We ran CCSD(T)//ωB97X-D3(BJ) on fragmentation of a free VI molecule into atomic vanadium and the I⁻ anion upon electron capture (remark: not checked against measurements; a ground state's spin is unsure) and found that its thermodynamic threshold (T = 0 K) is -0.15 eV.
We ran optB88-vdW//rev-vdW-DF2 on N* on Rh(111) with 2.0 pre-adsorbed CN* per nm² (1.01 nm² of surface per periodic cell) (remark: the same calculation in rev-vdW-DF2 missed its lab check on clean surfaces) and found that its formation energy ΔE<sub>f</sub> with respect to gaseous NH<sub>3</sub> and H<sub>2</sub> is 0.43 eV and its ΔE<sub>ads</sub> relative to the clean surface (positive = weaker adsorption) is 0.06 eV.
When a complex of N in an interstitial position and P on the Si site (N<sub>i</sub>–P<sub>Si</sub>) in 4H-silicon carbide (4H host, defect with charge 0 and Cs point-group symmetry) is calculated with r2SCAN, the N–C bond length at the defect is 1.421 Å, the P–N bond length at the defect is 1.567 Å and the total spin magnetic moment is 0 μ_B.
We ran HSE06 on r²SCAN geometries on an O atom (bonded to 3 Ga; 2.90 Å from the defect) at an O vacancy (charge +2; the missing O was bonded to 4 Ga; nearest metals Ga at 1.9 Å, Ga at 2.1 Å, Ga at 2.4 Å, Ga at 2.6 Å and Ga at 3.1 Å) in Ga<sub>2</sub>O<sub>3</sub> (amorphous) (remark: such values missed their lab check; a learned potential made the glass) and found that its ¹⁷O quadrupole coupling C_Q (eQV_zz/h) is 5.02 MHz.
We ran r²SCAN + T-matrix and Boltzmann transport on Zn on Ga's site in zinc-blende GaSb (F-43m) (charge -1, no free-carrier scattering, 1e20 defects/cm³) (remark: this method missed its lab check on dopants that give free carriers; the defect's scattering is probably a little low) and found that its avg. phonon-defect relaxation rate 1/τ<sub>def</sub> (f = 0.5 THz) is 0.0084 ns⁻¹, its avg. phonon-defect relaxation rate 1/τ<sub>def</sub> (f = 1 THz) is 0.20 ns⁻¹, its avg. phonon-defect relaxation rate 1/τ<sub>def</sub> (f = 1.5 THz) is 3.1 ns⁻¹, its avg. phonon-defect relaxation rate 1/τ<sub>def</sub> (f = 2 THz) is 6.3 ns⁻¹ and its avg. phonon-defect relaxation rate 1/τ<sub>def</sub> (f = 3 THz) is 0.44 ns⁻¹.
When a Sc monovacancy (VSc) in L12 scandium trialuminide is calculated with RPBE (remark: not checked against measurements), the Ω<sub>rel</sub> is -6.7 Å^3, the slope of the defect formation energy versus biaxial strain in the (001) plane (tensile positive) is 54 meV/% and the ∂E<sub>form</sub>/∂ε for [100] uniaxial loading with free lateral relaxation, tensile strain positive is 22 meV/%.
When a C atom (in C16H36MgN4; bonded to H, N and 2 C; one of 4 alike) of reacted bis(N,N'-diisopropylacetamidinato)magnesium (turned into C16H36MgN4 (with H2 from the slab, on O)) on α-cristobalite SiO2(101) with 4.9 single silanols per nm² (coverage 0.61 per nm²) is calculated with r²SCAN+rVV10 (remark: other products may be lower), the C-H bond distance is 1.09 Å, the C-N bond distance is 1.48 Å, the shortest C–C bond is 1.52 Å, the longest C–C bond is 1.53 Å and the vertical position with respect to the top non-H surface atom prior to adsorption is 2.7 Å.
When the protolytic ligand substitution of IrF<sub>6</sub>(g) with (CH<sub>3</sub>)<sub>3</sub>CNH<sub>2</sub>(g) that produces Ir((CH<sub>3</sub>)<sub>3</sub>CNH)F<sub>5</sub>(g) and releases HF(g) is calculated with ωB97M-V//ωB97X-D3(BJ) (remark: this method missed its lab check on activation energies; strong spin-orbit coupling is left out), the enthalpy barrier at 298 K with respect to the free reactants on the doublet potential energy surface is 35.0 kJ/mol.
When AlF on Mo(110) (1.12 nm² of surface per periodic cell) is calculated with rev-vdW-DF2 (remark: not checked against measurements; lies above a mixture of thinner and denser layers in rev-vdW-DF2), the average adsorption energy per adsorbate at a coverage of 3.6 nm⁻² (negative if bound) is -2.88 eV, the average adsorption energy per adsorbate at a coverage of 5.3 nm⁻² (negative if bound) is -2.87 eV, the average adsorption energy per adsorbate at a coverage of 8.9 nm⁻² (negative if bound) is -2.94 eV, the average adsorption energy per adsorbate at a coverage of 11.6 nm⁻² (negative if bound) is -2.85 eV and the average adsorption energy per adsorbate at a coverage of 12.5 nm⁻² (negative if bound) is -2.81 eV.
When the reaction Si-C + CH3OH → Si-OCH3 + H-C of one molecule with one Si-C bond in hydrogenated amorphous SiCN with 39 atomic percent hydrogen (simulated as Si<sub>36</sub>N<sub>22</sub>C<sub>28</sub>H<sub>54</sub>) (for one 1.96 Å Si–C bond selected for low transition-state energy, attacked Si coordinated by 1 N and 3 C, leaving C by 1 H and 3 Si, at 102°, 111° and 121° to the breaking bond) is calculated with PBE0-D3(BJ) on r²SCAN+rVV10 geometries (remark: not checked against measurements; the glass is a bond-switching model), the pre-reactive complex energy relative to the separated reactants (free molecule and empty glass) is -0.26 eV.
We ran r²SCAN+rVV10 on vacancy-compensated La-doped HfO<sub>2</sub> (monoclinic, P21/c) with 6.25% La on cation sites and 1.56% vacancies on O sites (in-plane cell vectors of the polar phase's (111) plane scaled by +2% biaxial strain, own orientation of lowest energy, one special quasi-random Hf<sub>30</sub>La<sub>2</sub>O<sub>63</sub> cell) and found that its volume per cation site is 33.82 Å^3 and its mean of the two in-plane normal stresses (positive in tension) is -2.0 GPa.
When O at the coherent interface of Cu(111) with two sheets of h-BN (one solute atom per 0.66 nm², matched at 1:1 surface cells, rotated by 0°, BN strained by 0.7% and 0.7%) is calculated with r²SCAN+rVV10 (remark: the same calculation in r2SCAN missed its lab check; an idealized interface, with no sites tried inside the BN; includes a transfer of charge that parted faces wouldn't have), the Rice-Wang change in work of separation per solute atom, solute on the BN fracture surface (negative if embrittling) is 3.17 eV and the segregation-induced change in W<sub>sep</sub> per unit area (solute staying on the BN fracture surface) is 0.77 J m⁻².